Computed values

1. Na2Li4Au3Sn3 [P3m1], (0001) surface: r²SCAN+rVV10 surface formation energy 0.40 J/m^2